Calculated properties

Calculations on monoclinic ordered InGaTe₀.₅S₂.₅ (Cm, monoclinic) with r²SCAN+D3(BJ) yield a hole effective mass m_h* harmonically averaged over directions of 0.482 m_e, a highest zone-center phonon frequency of the computed cell of 392.2 cm^-1 and an energy relative to the composition-weighted average of InGaS₃ and InGaTe₃ in their Cmc21 forms of 14.15 meV per atom.
Calculations on tetragonal AlSr₂O₃H (I4mm, tetragonal) with AM05 yield a hole effective mass m_h* harmonically averaged over directions of 1.213 m_e.
Calculations on cubic SrNaSb (F4̄3m, cubic) with rMGGAC (remark: doubtful) yield a hole effective mass m_h* harmonically averaged over directions of 3.286 m_e.
With GGA-PBEsol, we obtain for rhombohedral ZnGeN₂ (R3̄m, rhombohedral) a hole effective mass m_h* harmonically averaged over directions of 0.620 m_e, a G_VRH of 101.7 GPa, an E_VRH of 263.9 GPa, a single-crystal elastic constant C11 of 446.4 GPa and a single-crystal elastic constant C12 of 127.8 GPa.
Calculations on hexagonal ordered Ba₀.₂₅Ca₀.₇₅O (P6₃/mmc, hexagonal) with EV93 yield a hole effective mass m_h* harmonically averaged over directions of 0.762 m_e.
With PBEsol+D3, we obtain for RbLi2CuSe2 (I4mm) a hole effective mass m_h* harmonically averaged over directions of 0.925 m_e, a single-crystal elastic constant C11 of 43.13 GPa, a single-crystal elastic constant C12 of 11.18 GPa, a single-crystal elastic constant C13 of 24.72 GPa and a single-crystal elastic constant C33 of 55.46 GPa.
Calculations on tetragonal ordered Ga₀.₂₅Al₀.₇₅As₀.₅Sb₀.₅ (P4̄m2, tetragonal) with GGA-PBEsol yield a hole effective mass m_h* harmonically averaged over directions of 0.152 m_e, a G_VRH of 33.89 GPa, an E_VRH of 85.92 GPa, a single-crystal elastic constant C11 of 114.5 GPa and a single-crystal elastic constant C12 of 26.08 GPa.
With LDA, we obtain for monoclinic YIn₃Sc₂N₆ (C2/m, monoclinic) (remark: doubtful) a hole effective mass m_h* harmonically averaged over directions of 0.417 m_e.
With r²SCAN+D3(BJ), we obtain for orthorhombic AlInO₃ (Cmc2₁, orthorhombic) a hole effective mass m_h* harmonically averaged over directions of 1.750 m_e.
With optB88-vdW, we obtain for tetragonal Pb₄CdTe₅ (I4/mmm, tetragonal) (remark: doubtful: the gap is so narrow that the bands may be inverted) a hole effective mass m_h* harmonically averaged over directions of 0.167 m_e.
With r²SCAN, we obtain for monoclinic AgSO₃ (P2₁/m, monoclinic) a hole effective mass m_h* harmonically averaged over directions of 1.501 m_e.
With HSE, we obtain for orthorhombic CdPb₃Te₂S₂ (Pmmm, orthorhombic) (remark: doubtful) a hole effective mass m_h* harmonically averaged over directions of 0.086 m_e.